First-principles data

1. Ca2MgY (P4mm): r2SCAN meta-GGA mean density of states in a window of roughly ±0.2 eV centred on E_F 1.297 states/eV per atom, average band velocity magnitude at E_F 2.401 10⁵ m/s, directionally averaged bare plasma frequency 2.960 eV, free-carrier plasma energy in the ab plane 2.925 eV, unscreened plasma frequency along c 3.029 eV, ρ_0λ averaged over transport directions 18.95 10⁻¹⁶ Ω m²
2. tetragonal BaFNiP (P4/nmm), -1.6% biaxial strain in the (001) plane: HSE06 hybrid DFT mean density of states in a window of roughly ±0.2 eV centred on E_F 0.283 states/eV per atom
3. PbP (R3m): r²SCAN+rVV10 mean density of states in a window of roughly ±0.2 eV centred on E_F 0.202 states/eV per atom, average band velocity magnitude at E_F 5.782 10⁵ m/s
4. tetragonal intermetallic Hf3Zn2In (P4/mmm): optB88-vdW mean density of states in a window of roughly ±0.2 eV centred on E_F 0.828 states/eV per atom
5. hexagonal zirconium aluminum carbide (Zr2AlC) (P6_3/mmc), on the lattice of Nb2AlC: GGA-PBEsol mean density of states in a window of roughly ±0.2 eV centred on E_F 0.650 states/eV per atom
6. Zr4AgGa (I422), -0.8% uniaxial strain along [100]: r²SCAN+SOC mean density of states in a window of roughly ±0.2 eV centred on E_F 1.040 states/eV per atom
7. MnRhTe (F-43m): LDA+SOC mean density of states in a window of roughly ±0.2 eV centred on E_F 0.425 states/eV per atom, maximum local spin moment 3.604 μ_B, largest orbital moment magnitude on any atom 0.040 μ_B
8. Co2VSi3 (P-4m2): MVS mean density of states in a window of roughly ±0.2 eV centred on E_F 0.443 states/eV per atom
9. monoclinic intermetallic Au2AgPdIn2 (C2): GGA-PBEsol (remark: doubtful: the cells may differ in a second way, such as a distortion that only some of them made, so their differences needn't come from the stated change) mean density of states in a window of roughly ±0.2 eV centred on E_F 0.305 states/eV per atom, VRH shear modulus G 25.30 GPa, Hill Young's modulus E_H 71.08 GPa
10. cubic intermetallic ZrTiMoLi (F-43m): r2SCAN meta-GGA mean density of states in a window of roughly ±0.2 eV centred on E_F 0.683 states/eV per atom, average band velocity magnitude at E_F 3.912 10⁵ m/s, directionally averaged bare plasma frequency 4.118 eV, ρ_0λ averaged over transport directions 11.85 10⁻¹⁶ Ω m²
11. monoclinic Cl5FKPdRb2 (Cm): r²SCAN+SOC (remark: doubtful: the average over energy may be far from the value at the Fermi level itself, and can even change the other way) mean density of states in a window of roughly ±0.2 eV centred on E_F 0.523 states/eV per atom
12. ScZr2Si (I-4m2), on the lattice of ScZr2Al: vdW-DF mean density of states in a window of roughly ±0.2 eV centred on E_F 1.121 states/eV per atom, average band velocity magnitude at E_F 2.542 10⁵ m/s
13. ZrHfAg (P4/nmm), on the lattice of ZrTaAg: rev-vdW-DF2 mean density of states in a window of roughly ±0.2 eV centred on E_F 1.223 states/eV per atom
14. Mo2Sn3Ge (Fmm2), on the lattice of Mo2Sn3Pb: r2SCAN meta-GGA mean density of states in a window of roughly ±0.2 eV centred on E_F 0.408 states/eV per atom
15. CSi3 (P-3m1): revTPSS mean density of states in a window of roughly ±0.2 eV centred on E_F 0.210 states/eV per atom
16. tetragonal intermetallic TaPt3 (P4/mmm): GGA-PBEsol mean density of states in a window of roughly ±0.2 eV centred on E_F 0.771 states/eV per atom, average band velocity magnitude at E_F 5.478 10⁵ m/s, VRH shear modulus G 100.8 GPa, Hill Young's modulus E_H 268.9 GPa, elastic stiffness coefficient c11 435.7 GPa, elastic stiffness coefficient c12 154.5 GPa
17. cubic barium lanthanum gallium oxide (BaLaGa2O6) (Fm-3m): r2SCAN meta-GGA mean density of states in a window of roughly ±0.2 eV centred on E_F 0.942 states/eV per atom
18. cubic intermetallic Nb3Co (Pm-3n), on the lattice of Nb3Rh: r2SCAN meta-GGA (remark: doubtful: the cells may be in different spin or electronic states, so their differences needn't come from the stated change) mean density of states in a window of roughly ±0.2 eV centred on E_F 0.696 states/eV per atom
19. orthorhombic intermetallic LaPdGaAl2 (Imm2): WC mean density of states in a window of roughly ±0.2 eV centred on E_F 0.489 states/eV per atom
20. monoclinic intermetallic MnRuBi4 (P2/m): vdW-DF-cx (remark: not the ground state) mean density of states in a window of roughly ±0.2 eV centred on E_F 0.621 states/eV per atom, spin polarisation near the Fermi level -42.96 %, maximum local spin moment 2.605 μ_B
21. tetragonal titanium indium silicide (Ti3InSi2) (P4/mmm): HSE06 hybrid DFT mean density of states in a window of roughly ±0.2 eV centred on E_F 0.368 states/eV per atom
22. tetragonal intermetallic TaPd2Pt (P4/mmm), on the lattice of VPd2Pt: DFT-LDA mean density of states in a window of roughly ±0.2 eV centred on E_F 1.298 states/eV per atom, average band velocity magnitude at E_F 2.553 10⁵ m/s
23. rhombohedral AsPPbZn (R3m), on the lattice of ZnSnPAs: v2-sregTM mean density of states in a window of roughly ±0.2 eV centred on E_F 0.062 states/eV per atom
24. Ta2Co (I4/mcm): r2SCAN meta-GGA mean density of states in a window of roughly ±0.2 eV centred on E_F 0.836 states/eV per atom